formula, symmetry, case, method, root-mean-square displacement of Ge along one axis at 298 K by PBEsol [Å]
AuCdTb₁₁Ge₈Si₃O₄₂, P3̄m1, element: Ge, "PBEsol, harmonic", 0.053